DFT results

r²SCAN run on Fr2Se3 (francium selenide) (Cmc2_1), (110) face, 6.5 Å slab finished: specific surface energy = 0.14 J/m2
r²SCAN run on NiPS(001) surface (P2_1/c), 10.9 Å slab finished: specific surface energy = 0.43 J/m2
GGA-PBEsol run on La2Mn2CGe2(010) surface (C2/m), 10.2 Å slab (remark: doubtful) finished: specific surface energy = 1.72 J/m2
r²SCAN run on Cs2Sb (cesium antimonide) (Pnma), (100) face, 16.0 Å slab finished: specific surface energy = 0.19 J/m2
r2SCAN+D3(BJ) run on ordered CsYS1.5Te0.5(11-20) surface (P3m1), 6.2 Å slab (remark: doubtful: it includes the strain energy of another functional's geometry) finished: specific surface energy = 0.66 J/m2
GGA-PBEsol run on SrCu2SiS4(100) surface (I-42m), 12.3 Å slab finished: specific surface energy = 0.40 J/m2
r²SCAN run on ZnAlNO (Pca21), (100) surface, 13.7 Å film finished: specific surface energy = 1.74 J/m2
HISS run on CaPdAuGa2 intermetallic (P4/nmm), (100) face, 4.2 Å slab (remark: doubtful: it includes the strain energy of another functional's geometry) finished: specific surface energy = 0.94 J/m2
GGA-PBEsol run on ordered Hf0.5Zr0.5Sb0.5As0.5(11-20) surface (P-6m2), 7.7 Å slab finished: specific surface energy = 1.57 J/m2
GGA-PBEsol run on HoTiGe (P4/nmm), (100) surface, 4.0 Å film finished: specific surface energy = 1.45 J/m2
GGA-PBEsol run on Heusler Ni2MnSn(110) surface (Fm-3m), 8.4 Å slab finished: specific surface energy = 1.48 J/m2
GGA-PBEsol run on MgCd3Te4 (Cm), (010) surface, 9.2 Å film finished: specific surface energy = 0.25 J/m2
HSE12s run on Sc4Au2CuGa (R-3m), (11-20) surface, 9.4 Å film (remark: doubtful: it includes the strain energy of another functional's geometry) finished: specific surface energy = 1.26 J/m2
GGA-PBEsol run on Ca2PtAu intermetallic (Amm2), (010) face, 5.8 Å slab finished: specific surface energy = 1.01 J/m2
r²SCAN run on Y3PtGa3Sn2 intermetallic (P-62m), (10-10) face, 18.8 Å slab finished: specific surface energy = 0.72 J/m2
r²SCAN run on Mg4PdAl intermetallic (I422), (100) face, 6.7 Å slab finished: specific surface energy = 0.98 J/m2
GGA-PBEsol run on CaNi2SiAs(100) surface (I4mm), 7.9 Å slab finished: specific surface energy = 1.36 J/m2
WC run on Ca2PdIn intermetallic (P4/mmm), (110) face, 9.9 Å slab (remark: doubtful: it includes the strain energy of another functional's geometry) finished: specific surface energy = 0.72 J/m2
MEAM (force field) run on Mn5Co intermetallic (P-62m), (10-10) face, 3.7 Å slab finished: specific surface energy = 1.67 J/m2
WC run on Sc2ZnAl intermetallic (P4/mmm), (110) face, 9.3 Å slab (remark: doubtful: it includes the strain energy of another functional's geometry) finished: specific surface energy = 1.48 J/m2
r²SCAN run on ordered Ta0.1Nb0.9(101) surface (P4/mmm), 9.6 Å slab finished: specific surface energy = 2.50 J/m2
HSE run on BaMg2AgSi (barium magnesium silver silicide) (I4mm), (100) face, 4.5 Å slab (remark: doubtful: it includes the strain energy of another functional's geometry) finished: specific surface energy = 0.73 J/m2
r2SCAN+rVV10 run on dinickel silicide (Ni2Si) (Pmmn), (010) face, 9.4 Å slab finished: specific surface energy = 2.41 J/m2
GGA-PBEsol run on In5S7 (indium sulfide) (C2/m), (110) face, 7.2 Å slab finished: specific surface energy = 0.47 J/m2